CsRbCl2F2 (I4mm); r2SCAN shifted to the HSE06 gap; theoretical absorption edge offset above Eg: 0.19 eV; optical absorption edge at 10 μm⁻¹ (direct transitions only): 4.94 eV; direct-transition absorption coefficient α(589 nm): 0.00 per μm; ideal solar conversion efficiency of a 0.5 micron thick PV cell without phonon-assisted absorption: 0.0 %
Ba4NiRh2Zn (P-6m2); r2SCAN+rVV10; density of states at the Fermi level: 0.35 per eV per atom
La2ScZrP4 (P2/m); r2SCAN; La 5d PDOS at EF (states/eV/La atom): 0.28; La 4f PDOS at EF (states/eV/La atom): 0.061; Sc 3d PDOS at EF (states/eV/Sc atom): 0.24; Zr 4d PDOS at EF (states/eV/Zr atom): 0.51; P 3p PDOS at EF (states/eV/P atom): 0.080
Cs3Tl(SO4)2 (P-3m1); r2SCAN shifted to the HSE06 gap + spin-orbit coupling; optical absorption edge at 1 μm⁻¹ (direct transitions only): 5.56 eV; theoretical absorption edge offset above Eg: 0.29 eV; optical absorption edge at 10 μm⁻¹ (direct transitions only): 5.75 eV; direct-transition absorption coefficient α(589 nm): 0.00 per μm; ideal solar conversion efficiency of a 0.5 micron thick PV cell without phonon-assisted absorption: 0.0 %
RbLaTe2O8 (C2/c); r2SCAN; volume: 14.4 Å³/atom
TlCu2ZrF8 (C2/m); HSE06; theoretical band gap Eg: 0.50 eV
NbAuZnAl (Pmmm); r2SCAN; perceptual lightness L*: 71; a* value: -1; CIELAB b* (+ yellow, − blue): 0.00; C* (CIELAB color): 1
LiPbVO4 (P21/m); HSE06; theoretical band gap Eg: 4.35 eV